[r²SCAN+rVV10 with HSE06 band edges] MgTe (10-10) deposited on ferroelectric orthorhombic HfO2 (100): valence band step from HfO2 to MgTe = 3.33 eV, conduction band step from HfO2 to MgTe = 0.40 eV
[r²SCAN+rVV10 with dielectric-dependent hybrid r²SCAN band edges] AgInS2 (110) deposited on AgAlSe2 (110), fit 3 (remark: this method missed its lab check): valence band step from AgAlSe2 to AgInS2 = -0.09 eV, conduction band step from AgAlSe2 to AgInS2 = -1.11 eV
[r²SCAN+rVV10 with HSE06 band edges] cubic SrZrO3 (100) deposited on CdZnTe2 (001) [zincblende (100)]: valence band step from CdZnTe2 to SrZrO3 = -2.39 eV, conduction band step from CdZnTe2 to SrZrO3 = 0.93 eV
[r²SCAN+rVV10 with HSE06 band edges] LaCuOS (102) deposited on AlP (100): valence band step from AlP to LaCuOS = 0.05 eV, conduction band step from AlP to LaCuOS = 0.64 eV